Task: estimate the the study of a defect (r²SCAN, against HSE06's band edges, with one trapped carrier's self-interaction removed) result for Cu incorporated on the Zn sublattice in ZnBe₃Se₄ (space group P-43m).
Answer: defect formation energy (DFE) with E_F at the center of the band gap, under defect-favoring growth conditions -0.22 eV

Q: What does the study of a defect (r²SCAN, against HSE06's band edges, with one trapped carrier's self-interaction removed) give for Ga on Ti's site in Sr4Ti3O10 (space group I4/mmm)?
A: The defect formation energy (DFE) with E_F at the center of the band gap, under defect-favoring growth conditions is -0.03 eV.

Task: estimate the the study of a defect (r²SCAN+rVV10, against HSE06's band edges) result for interstitial F in AuO (space group C2/m).
Answer: defect formation energy (DFE) with E_F at the center of the band gap, under defect-favoring growth conditions 0.87 eV and interstitial formation energy at mid-gap (elemental reference) -0.80 eV

Q: What does the study of a defect (r²SCAN+rVV10, against HSE06's band edges) give for interstitial Cl in Cs2In2Sb3 (space group P21/c)?
A: The defect formation energy (DFE) with E_F at the center of the band gap, under defect-favoring growth conditions is 1.01 eV and the interstitial formation energy at mid-gap (elemental reference) is -2.25 eV.

Task: estimate the the study of a defect (r²SCAN+rVV10, against HSE06's band edges) result for interstitial S in Bi₄SiSe₇ (space group P-3m1).
Answer: defect formation energy (DFE) with E_F at the center of the band gap, under defect-favoring growth conditions 0.24 eV and interstitial formation energy at mid-gap (elemental reference) -0.80 eV

Task: estimate the the study of a defect (r²SCAN, against HSE06's band edges) result for interstitial Na in InS (indium monosulfide) (space group I4/mmm).
Answer: defect formation energy (DFE) with E_F at the center of the band gap, under defect-favoring growth conditions 1.73 eV and interstitial formation energy at mid-gap (elemental reference) -0.16 eV

Task: estimate the the study of a defect (r²SCAN, against HSE06's band edges) result for interstitial Mn in scrutinyite-type stannic oxide.
Answer: defect formation energy (DFE) with E_F at the center of the band gap, under defect-favoring growth conditions -1.93 eV and interstitial formation energy at mid-gap (elemental reference) -3.09 eV

Q: What does the study of a defect (r²SCAN+rVV10, against HSE06's band edges) give for interstitial Na in Ag₂CdSiTe₂Se₂ (space group C2)?
A: The defect formation energy (DFE) with E_F at the center of the band gap, under defect-favoring growth conditions is 1.12 eV and the interstitial formation energy at mid-gap (elemental reference) is -0.81 eV.

Q: What does the study of a defect (r²SCAN, against HSE06's band edges) give for interstitial C in Ag3Cu3P2S8 (space group P1)?
A: The defect formation energy (DFE) with E_F at the center of the band gap, under defect-favoring growth conditions is 3.15 eV and the interstitial formation energy at mid-gap (elemental reference) is 3.15 eV.

Q: What does the study of a defect (r²SCAN, against HSE06's band edges) give for interstitial H in Li₃ReN₃ (space group P2₁/c)?
A: The defect formation energy (DFE) with E_F at the center of the band gap, under defect-favoring growth conditions is 1.10 eV and the defect formation energy of interstitial hydrogen in the +1 charge state for E_F at the top of the valence band is -0.28 eV.

Task: estimate the the study of a defect (r²SCAN, against HSE06's band edges) result for V on Si's site in KSi2P3 (space group C2/c).
Answer: defect formation energy (DFE) with E_F at the center of the band gap, under defect-favoring growth conditions 1.56 eV

Task: estimate the the study of a defect (r²SCAN, against HSE06's band edges) result for C incorporated on the O sublattice in BaSr₃O₄ (space group Pm-3m).
Answer: defect formation energy (DFE) with E_F at the center of the band gap, under defect-favoring growth conditions 3.26 eV

Q: What does the study of a defect (r²SCAN, against HSE06's band edges) give for Ru incorporated on the Zr sublattice in monoclinic zirconium dioxide (space group P2₁/c)?
A: The defect formation energy (DFE) with E_F at the center of the band gap, under defect-favoring growth conditions is 1.86 eV.

Q: What does the study of a defect (r²SCAN+rVV10, against HSE06's band edges) give for Be on C's site in C6H12O (space group Pc)?
A: The defect formation energy (DFE) with E_F at the center of the band gap, under defect-favoring growth conditions is 3.27 eV.

Task: estimate the the study of a defect (r²SCAN, against HSE06's band edges) result for interstitial Li in MgAl₂GeN₄ (space group I-42m).
Answer: defect formation energy (DFE) with E_F at the center of the band gap, under defect-favoring growth conditions 0.87 eV and interstitial formation energy at mid-gap (elemental reference) 0.29 eV

Task: estimate the the study of a defect (r²SCAN, against HSE06's band edges, with one trapped carrier's self-interaction removed) result for B incorporated on the N sublattice in Mg₈ZnN₆ (space group P6₃/mcm).
Answer: defect formation energy (DFE) with E_F at the center of the band gap, under defect-favoring growth conditions 5.34 eV